K adatom on free-standing monolayer 2H-WS2 / HSE06 (remark: a carrier spreads over the cell; such sites, shapes and spins missed their lab check) / net spin moment (charge 0) 1 μB / distance from the K atom to its nearest neighbour, S (charge 0) 3.13 Å / height of the K atom above the sheet's outer atomic plane (charge 0) 2.51 Å / Bader charge of the K atom (charge 0) 0.91 e
amorphous In-Ga-Zn oxide (In:Ga:Zn = 5:1:6), In atom (neighbours O at 2.09, 2.12, 2.12, 2.15 and 2.24 Å; nearest metal Zn at 2.95 Å; 2.34 Å from the defect) at an O vacancy (charge +2; the missing O was bonded to 2 In and 2 Zn; nearest metals Zn at 1.9 Å, In at 2.2 Å, In at 2.3 Å, Zn at 2.6 Å and Ga at 3.2 Å) / HSE06 ΔSCF on r²SCAN geometries (remark: not checked against measurements; a learned potential made the glass; without the cell's charged background, about 0.2 eV higher per unit of positive charge) / core-level In 3d binding-energy shift (relative to its element's mean in the defect-free film) 0.14 eV
low-density amorphous structure of InGaZnO4 at 4.75 grams per cubic centimetre, O atom (bonded to 1 In, 1 Ga and 1 Zn; 3.63 Å from the defect) at interstitial H (charge -1; as a hydroxyl; nearest metals Ga at 2.4 Å, In at 2.5 Å, Zn at 2.7 Å, In at 2.9 Å and In at 3.0 Å) / r²SCAN (remark: such values missed their lab check; a learned potential made the glass; metals trap two of the electrons, and in HSE06 such forms are almost never as stable as charge +1) / quadrupole coupling C_Q of ¹⁷O 3.97 MHz / field-gradient asymmetry η 0.81
Ru(0001), with a quarter layer of O in hcp hollows (2×2), C atom (bonded to 2 H, C and I) of intact adsorbed EtI, coverage 0.99 per nm² / RPBE ΔSCF on r²SCAN+rVV10 geometries (remark: not checked against measurements) / core-level C 1s binding-energy shift (relative to C bonded to 2 H, C and I in gaseous EtI, after adding the adsorbate-free surface's work function) -2.03 eV
CO adsorbed on Co(0001) / rev-vdW-DF2 (remark: this method missed its lab check) / adsorption energy (negative if bound) -1.79 eV / formation energy (against CH4(g), H2O(g) and H2(g)) 0.96 eV
missing O atom near the interface of amorphous Al2O3 with amorphous InGaZnO4, 2.0 Å into the amorphous Al2O3 from interface 1, at a site bonded to 2 Al + 1 In / TASK (remark: one site in one model; a lower structure may be missing; the same calculation in HSE06 missed its lab check) / effective correlation energy U (charge +1) -1.16 eV
amorphous Si3N4 surface with 4.3 NH2 nm⁻² and 4.3 NH nm⁻², Mo(CO)6 adsorbed on a full inhibitor layer of pivalic acid (bound by tBuCOOH + NH2* → C5H9O2* + NH3; 3.4 per nm²), 1.16 nm² cell, gas at 10 Pa / transition-state theory on rev-vdW-DF2//r²SCAN+rVV10 (remark: not checked against measurements; one patch of a glass that a learned potential made; the slab has a lower form; with estimated vibrations) / log10 of the equilibrium fractional coverage by the intact molecule, ignoring reactions (250 °C) -10.4
non-crystalline In–Ga–Zn oxide with [In]:[Ga]:[Zn] = 2:1:1, Ga atom (bonded to 4 O; 2.80 Å from the defect) at an O vacancy holding two H (charge +2; as one H on metal and a hydroxyl; the missing O was bonded to 2 Ga and 1 Zn; nearest metals Ga at 1.8 Å, Ga at 1.9 Å, Zn at 2.1 Å, Ga at 2.5 Å and Ga at 3.7 Å) / r²SCAN (remark: such values missed their lab check; a learned potential made the glass) / quadrupole coupling C_Q of ⁷¹Ga 21.2 MHz / field-gradient asymmetry η 0.21
Si(100)-(2×1) with two H atoms per dimer, one at each end, C atom (in C10H14IrO4; bonded to O and 2 C; one of 4 alike) of the adsorbed product of the step Si-H* + Ir(acac)3 → Si-Ir(acac)2* + Hacac, coverage 0.85 per nm² / r²SCAN on r²SCAN+rVV10 geometries (remark: the product may have lower forms) / Bader charge of C (ground state) 0.69 e / range of the initial-state C 1s shifts over the like atoms (highest less lowest) 0.10 eV
Mg and Si co-doped wurtzite AlN (8.33% and 8.33% of cation sites, respectively), (0001) film at +1% biaxial strain, one quasi-random Al40Mg4Si4N48 cell / r²SCAN (remark: the same calculation in r2SCAN+rVV10 missed its lab check) / electromechanical coupling kt² 8.6 %
interstitial O2 in amorphous In-Zn-O (In:Zn = 1:2), charge 0, as a triplet O2 molecule, with O bonded to In at 2.38 Å, and O bonded to In at 2.57 Å / r²SCAN (remark: a learned potential made the glass) / O-O bond length 1.220 Å / highest harmonic wavenumber of the defect's atoms, with the host held 1436 cm-1 / mean Bader charge of that O -0.11 e
amorphous In-Ga-Zn oxide (In:Ga:Zn = 2:3:1), O atom (bonded to 2 In and 1 Ga at 1.84 to 2.11 Å), defect-free, quenched sample 1 / r²SCAN with semicore states (remark: such values missed their lab check; a learned potential made the glass) / quadrupole coupling C_Q of ¹⁷O 5.64 MHz